1. InCd2SbO6 (space group R3): TASK CBM effective mass 0.23 m_0
2. C10F22 (space group P-1): SOGGA CBM effective mass 2.67 m_0
3. TiHf3O8 (space group P-4m2), using the Hf3ZrO8 cell parameters: r2SCAN meta-GGA CBM effective mass 1.41 m_0
4. NiPt2Hf3Si3 (space group Imm2): SCAN CBM effective mass 0.93 m_0
5. InCu3SrTe4 (space group Ama2): r2SCAN meta-GGA CBM effective mass 0.49 m_0
6. ZnBa3As2O (space group P4/mmm), under an applied pressure of 0.5 GPa: r2SCAN meta-GGA CBM effective mass 0.48 m_0
7. SrAg2F8 (space group I422): DFT-LDA CBM effective mass 3.05 m_0
8. Zn3Cd3SeTe5 (space group P3m1): DFT (PBEsol) (remark: doubtful: the gap is so narrow that the bands may be inverted) CBM effective mass 0.07 m_0
9. WMoSrS6 (space group C2/m): TASK CBM effective mass 0.62 m_0
10. Ca2Cs2AsSb (space group P4mm), using the Cs2Sr2AsSb cell parameters: r2SCAN meta-GGA CBM effective mass 0.23 m_0
11. SnCdNa2Cl6 (space group R3): WC CBM effective mass 0.78 m_0
12. silver gallium disulfide (space group P3m1), uniaxially strained by +3% along [11-20]: DFT (PBEsol) (remark: doubtful: the cells may differ in a second way, such as a distortion that only some of them made, so their differences needn't come from the stated change) CBM effective mass 0.32 m_0
13. RhTeCl (space group C2/m), +2.4% shear strain between [001] and [010]: rev-vdW-DF2 (remark: doubtful) CBM effective mass 0.42 m_0
14. PbTiSr2O6 (space group R3), using the Sr2ZrPbO6 cell parameters: DFT (PBEsol) CBM effective mass 0.54 m_0
15. wolframite-type indium orthovanadate (space group P2/c): r2SCAN meta-GGA CBM effective mass 2.84 m_0
16. PbTl2Br4 (space group C2/m): DFT (PBEsol) CBM effective mass 0.26 m_0